{"compound": "FeCo2NiB2", "space_group": "Cm", "system": "+2% biaxial strain in the (010) plane", "method": "PBEsol", "remark": "doubtful", "magnetization M [μB per atom]": 0.67}
{"compound": "Ta2Rh", "space_group": "I4/mcm", "method": "PBEsol", "remark": "without LO-TO splitting", "highest Γ-point phonon frequency [cm-1]": 335}
{"compound": "LiSbHf2O6", "space_group": "I-42m", "method": "PBE", "calculated bandgap energy [eV]": 1.81}
{"compound": "face-centered cubic tungsten", "method": "r²SCAN", "electronic density of states near the Fermi level (within about 0.2 eV) [states/eV per atom]": 1.219, "mean Fermi velocity ⟨vF⟩ [10⁵ m/s]": 4.807}
{"compound": "hexagonal WSiC2", "space_group": "P63mc, no. 186", "system": "-2% equibiaxial strain in (0001)", "method": "PBE", "volume per atom [A^3/atom]": 11.4}
{"compound": "elpasolite Na2LiAlH6", "system": "uniaxial strain ∥ [110]: +2%, transverse dimensions constant", "method": "PBE", "remark": "doubtful", "orientationally averaged effective hole mass (harmonic average) [m0]": 0.641}
{"compound": "monoclinic CoFe", "space_group": "Cm, no. 8", "system": "ε_[100] = +1.6%, uniaxial", "method": "PBEsol", "electronic density of states near the Fermi level (within about 0.2 eV) [states/eV per atom]": 0.803, "spin polarization P close to the Fermi level [%]": -61.21, "largest atomic spin magnetic moment [μB]": 2.597, "elastic strain energy [meV atom⁻¹]": 1.544, "tension-positive uniaxial stress [GPa]": 3.028, "experiment": "unstrained CoFe (Pm-3m): ordered moment = 2.9 μB (for Fe)"}
{"compound": "BiSbIBr5", "system": "sheet, biaxial in-plane strain ε = +2.25%", "method": "PBE", "elastic strain energy [meV atom⁻¹]": 2.845, "mean in-plane 2D stress (positive = tensile) [N/m]": 0.356}
{"compound": "Nb2WMo", "space_group": "P2/m", "method": "LDA", "compression modulus [GPa]": 252}
{"compound": "GeSi5", "space_group": "P3m1", "method": "GFN1-xTB (tight binding)", "volume per atom [A^3/atom]": 22.3}
{"compound": "orthorhombic Hf2WTi2N5", "space_group": "Imm2, no. 44", "method": "PBEsol", "remark": "doubtful: it includes the strain energy of another functional's geometry", "ΔEf [eV atom⁻¹]": -1.56}
{"compound": "CsKHCl", "space_group": "P4mm", "system": "+1.2% uniaxial strain along [001]", "method": "PBEsol", "remark": "without LO-TO splitting", "highest Γ-point phonon frequency [cm-1]": 546}
{"compound": "hexagonal In2SbF", "space_group": "P-6m2, no. 187", "system": "P = 4 GPa", "method": "rev-vdW-DF2", "remark": "doubtful", "electronic density of states near the Fermi level (within about 0.2 eV) [states/eV per atom]": 0.450}
{"compound": "TaVSe5", "space_group": "I4mm", "system": "at 1 GPa", "method": "PBEsol", "volume per atom [A^3/atom]": 35.3}
{"compound": "monoclinic PdPtNi2O4", "space_group": "C2/m, no. 12", "method": "MACE-MPA-0 (machine-learned potential)", "compression modulus [GPa]": 133}
{"compound": "CuAlTe2", "system": "sheet, +1.5% uniaxial strain in its plane, at right angles to a shortest lattice vector", "method": "PW91", "electron effective mass m* [m0]": 0.20}